DFT results

Calculations on tetragonal scheelite KO$_{4}$I with DFT-PBE yield a lattice constant a of 5.889 Å. Experimentally, it has a = 5.734, c = 12.655 Å (tetragonal). With DFT-PBEsol, we obtain for Sb substituting for Ti in pyrochlore La2Ti2O7 [Fd-3m] (1 in 8) a lattice constant a of 10.43 Å, a mean distance from the doped site to its 6 nearest neighbours of 2.087 Å and a change in volume per atom of 1.671 %. With DFT-PBE, we obtain for a Sb-on-Ni substitution in nickelous oxide (NiO) [R$\bar{3}$m, rhombohedral] (on 1 of 14 sublattice sites) a lattice constant a of 3.021 Å, a lattice constant c of 7.349 Å, a mean distance from the doped site to its 6 nearest neighbours of 2.270 Å and a change in volume per atom of 5.187 %. With DFT-PBEsol, we obtain for a Ta-on-W substitution in α-tungsten silicide (on 1 of 9 sublattice sites) a lattice constant a of 3.209 Å, a lattice constant c of 7.854 Å, a mean distance from the doped site to its 10 nearest neighbours of 2.628 Å and a change in volume per atom of 0.780 %. Calculations on a Se-on-S substitution (site 2 of 5) in Zn$_{2}$Cd$_{2}$MgS$_{5}$ [R3m, rhombohedral] (on 1 of 20 sublattice sites) with DFT-r2SCAN yield a lattice constant a of 3.984 Å, a lattice constant c of 49.35 Å, a mean distance from the doped site to its 4 nearest neighbours of 2.495 Å and a change in volume per atom of 0.733 %. With DFT-PBEsol, we obtain for an isolated sheet of PdPtS$_{4}$ a lattice constant a of 3.523 Å, a lattice constant b of 6.098 Å and a height between the outermost atoms of 2.454 Å. With DFT-r2SCAN, we obtain for Nb$_{5}$TaZr$_{2}$N$_{5}$ [Pmm2, orthorhombic] a lattice constant a of 4.415 Å, a lattice constant b of 4.435 Å and a lattice constant c of 8.740 Å. With DFT-PBE, we obtain for an In-on-Pb substitution in SnPbLa$_{2}$O$_{6}$ [R$\bar{3}$, rhombohedral] (on 1 of 4 sublattice sites) a lattice constant a of 6.192 Å, a lattice constant c of 14.75 Å, a mean distance from the doped site to its 6 nearest neighbours of 2.461 Å and a change in volume per atom of -1.518 %. Calculations on hcp scandium [P6$_{3}$/mmc, hexagonal] with DFT-r2SCAN yield a lattice constant a of 3.332 Å, a lattice constant c of 5.198 Å, a density of 2.988 g/cm³, a mean distance to the nearest neighbour of 3.233 Å and a shortest distance between two atoms of 3.233 Å. In the lab, Sc (P63/mmc) shows a = 3.309, c = 5.268 Å (hexagonal close packed, 298 K, average of several determinations) and a density of 2.989 g/cm³ (hexagonal close packed, 298 K). With DFT-PBE, we obtain for a vanadium-on-Nb substitution in Co$_{4}$NbTi [F$\bar{4}$3m, cubic] (on 1 of 4 sublattice sites) a lattice constant a of 6.654 Å, a mean distance from the doped site to its 16 nearest neighbours of 2.763 Å and a change in volume per atom of -1.222 %. With DFT-PBEsol, we obtain for a Li-on-Pb substitution (site 1 of 2) in SnPb$_{4}$Se$_{5}$ [C2/m, monoclinic] (on 1 of 12 sublattice sites) a lattice constant a of 7.396 Å, a lattice constant b of 4.243 Å, a lattice constant c of 17.56 Å, a mean distance from the doped site to its 6 nearest neighbours of 2.913 Å and a change in volume per atom of -2.244 %. With DFT-PBEsol, we obtain for In2GaAlO6 [R3] a lattice constant a of 5.228 Å and a lattice constant c of 13.74 Å. Calculations on HfCaAs$_{2}$ [R$\bar{3}$m, rhombohedral] ((0001) biaxial strain ε = -0.5% (a {111} plane of the underlying cubic structure)) with DFT-PBEsol yield a lattice constant a of 3.868 Å and a lattice constant c of 20.25 Å. Calculations on AlAg [P2/m, monoclinic] with DFT-PBE yield a lattice constant a of 4.949 Å, a lattice constant b of 3.045 Å, a lattice constant c of 9.200 Å, a density of 6.576 g/cm³, a mean distance to the nearest neighbour of 2.759 Å and a β of the conventional cell of 100.8 °. With DFT-r2SCAN, we obtain for GaAlPAs [R3m] a lattice constant a of 3.936 Å and a lattice constant c of 19.29 Å. With DFT-PBEsol, we obtain for Ge substituting for P in BaZrP2O8 [P-3m1] (1 in 6) a lattice constant a of 5.342 Å, a lattice constant c of 7.426 Å, a mean distance from the doped site to its 4 nearest neighbours of 1.747 Å and a change in volume per atom of 1.613 %.